First-principles data

Pd₆CoB₃ in P6₃mc, no. 186 by DFT (r2SCAN) → density 10.10 g/cm³, energy above competing phases 76 meV/atom, cohesive energy 4.98 eV/atom, states at Fermi level 0.31 per eV per atom
NbZrBaSe₅ in P-1, no. 2 by r2SCAN+rVV10 → density 5.67 g/cm³, energy above competing phases 62 meV/atom, cohesive energy 5.10 eV/atom, states at Fermi level 0.18 per eV per atom
MnTi₂Sc in Cmcm, no. 63 by DFT (r2SCAN) → density 4.38 g/cm³, energy above competing phases 64 meV/atom, cohesive energy 4.15 eV/atom, states at Fermi level 1.24 per eV per atom
RuAl2Sn4 in C2 by DFT (r2SCAN) → density 5.82 g/cm³, energy above competing phases 126 meV/atom, cohesive energy 3.99 eV/atom, states at Fermi level 0.23 per eV per atom
NaRhF4 in Pnna by DFT (r2SCAN) → density 4.15 g/cm³, energy above competing phases 42 meV/atom, cohesive energy 3.87 eV/atom
AgCa₄O₅ in C2/m, no. 12 by DFT (r2SCAN) → density 4.24 g/cm³, energy above competing phases 40 meV/atom, cohesive energy 5.12 eV/atom
CrSc₂S₄ in I4₁/amd, no. 141 by DFT (r2SCAN) → density 3.11 g/cm³, energy above competing phases 71 meV/atom, cohesive energy 5.09 eV/atom
TaGa₂O₃ in P-1, no. 2 by DFT (r2SCAN) → density 6.98 g/cm³, energy above competing phases 51 meV/atom, cohesive energy 5.74 eV/atom, states at Fermi level 0.08 per eV per atom